DFT results

Task: estimate the PBE0 result for Ag$_{13}$AlGa$_{12}$O$_{26}$ (R-3).
Answer: calculated widest band gap in the vicinity of the Fermi level 2.810 eV and calculated energy gap between occupied and unoccupied states 2.810 eV